Formula	Symmetry	Theory	Result	experiment
Zr5SbP2	I4/mcm, No. 140	r²SCAN	shear modulus μ 85.6 GPa; modulus of elasticity 213 GPa; Poisson's ratio 0.24; crystallographic density D_x 6.81 g/cm^3; modulus of hydrostatic compression 137 GPa; universal anisotropy factor A_U 0.02	-
ZrPd5Al4	P4/mmm, No. 123	r²SCAN	Fermi-level DOS projected onto Zr 4d orbitals (per eV per Zr atom) 1.44; Fermi-level DOS projected onto Pd 4d orbitals (per eV per Pd atom) 0.22; Fermi-level DOS projected onto Al 3p orbitals (per eV per Al atom) 0.27	-
C12H8Br2FeN4	Pnnm, No. 58	r²SCAN+rVV10	electron effective mass m* 8.60 m_e	-
Pd9PtAu2	P4/mmm, No. 123	r²SCAN	shear modulus μ 49.9 GPa; modulus of elasticity 137 GPa; Poisson's ratio 0.38; crystallographic density D_x 13.9 g/cm^3; modulus of hydrostatic compression 184 GPa; universal anisotropy factor A_U 0.92	-
CeNiGe	P63/mmc	r²SCAN	B/G 2.53; v_l 4.33 km/s; shear sound velocity 2.20 km/s; average speed of sound 2.47 km/s; Debye temperature θ_D 275 K; minimum lattice thermal conductivity 0.68 W/mK	-
Al2S3	C2/m	HSE	computed band gap 2.50 eV	Al2S3 (P61): band gap 4.1 eV
Ca3HfNb3N8	R-3m, No. 166	r²SCAN	density of electronic states at ε_F 0.16 per eV per atom	-
RaAlH5	Pna21, No. 33	HSE	computed band gap 3.76 eV	-
C9H9CuIN3	P-1, No. 2	r²SCAN+rVV10	shear modulus μ 5.7 GPa; modulus of elasticity 15.1 GPa; Poisson's ratio 0.31; crystallographic density D_x 2.31 g/cm^3; modulus of hydrostatic compression 12.5 GPa; universal anisotropy factor A_U 3.1	-
Sc6Ga2C	Fm-3m, No. 225	r²SCAN	shortest Sc–C distance 2.19 angstrom; shortest Sc–Ga distance 3.14 angstrom	-
Sn6SbTe3S2	C2/m, No. 12	r²SCAN+rVV10	optical absorption per unit volume of a small spherical particle in water between 400 and 700 nm 9.1 μm²/μm³; optical absorption per unit volume of a small spherical particle in water between 700 and 1350 nm 2.4 μm²/μm³	-
LaPdIn4	Cmcm, No. 63	r²SCAN	intraband plasma frequency 4.15 eV; √⟨v_F²⟩ 6.92 ×10⁵ m/s; λ × ρ_0 21.3 ×10⁻¹⁶ Ω m²; minimum plasma frequency 3.39 eV; Drude plasma energy (maximum over directions) 4.74 eV; resistivity scaling figure of merit ρλ for the best axis 17.3 ×10⁻¹⁶ Ω m²	-
InPTe4	P-42c, No. 112	r²SCAN+rVV10	occupation n_5s per In atom 1.1; DOS-weighted average of E − E_VBM over occupied In 5s states -5.71 eV; occupation n_5p per In atom 1.8; DOS-weighted average of E − E_VBM over occupied In 5p states -4.70 eV; occupation n_3p per P atom 3.3; DOS-weighted average of E − E_VBM over occupied P 3p states -4.84 eV	-
Ca2AsN3	Cmce, No. 64	r²SCAN	formation energy per atom -0.81 eV/atom	-
MoZn	I4/mmm, No. 139	r²SCAN	interband ε_2 averaged over 800–2500 nm 37	-
Ni5PtSe8	F-43m	r²SCAN	formation energy per atom -0.34 eV/atom	-